DFT results

When ordered PtS0.5Se0.5 (P-4m2) ([110] axis strained uniaxially by -2%) is calculated with HSE06 (remark: doubtful: the k-points may have missed a band edge, or a crossing of bands), the computed band gap is 1.45 eV.